Simulation summary

When InAlPAs [P3m1] (-3% axial strain in the [11̄00] direction) is calculated with GGA-PBEsol, the mean atomic volume is 23.7 Å3/atom. When CaZn₅As₄ [P3̄m1] is calculated with PET-MAD-S 1.6 (machine-learned potential), the single-crystal elastic constant C11 is 70.12 GPa, the single-crystal elastic constant C12 is 95.73 GPa, the single-crystal elastic constant C13 is 33.48 GPa, the single-crystal elastic constant C33 is 114.0 GPa and the single-crystal elastic constant C44 is -41.37 GPa. We ran r2SCAN+rVV10 on Zr₄Cu₃Ni₅Sn₄ [P4̄3m] and found that its calculated E_g is 0.00 eV. When inverse perovskite Ti₃InN (biaxially strained by +2.4% in the (111) plane) is calculated with PET-OMat-S+D3(BJ) (machine-learned potential), the mean atomic volume is 14.6 Å3/atom.